According to DFT-r2SCAN, V3SnO8 (P2) (+2.25% biaxial strain in the (100) plane) has a N(E) within ~0.4 eV of EF of 0.291 states/eV per atom, a spin polarization P close to the Fermi level of 99.75 %, a largest single-site spin moment (m_max) of 1.222 μB, a strain energy of 9.889 meV per atom and an average in-plane stress (tensile positive) of 6.944 GPa. According to DFT (LDA), HfTiVN4 (Cmc21) has a N(E) within ~0.4 eV of EF of 0.320 states/eV per atom. At the DFT-PBEsol level, Sc10FeRu (P-1) shows a N(E) within ~0.4 eV of EF of 1.187 states/eV per atom. At the DFT-HSE06 level, Y8C2BiPb3 (Amm2) (+1.6% biaxial strain in the (001) plane) shows a N(E) within ~0.4 eV of EF of 0.377 states/eV per atom.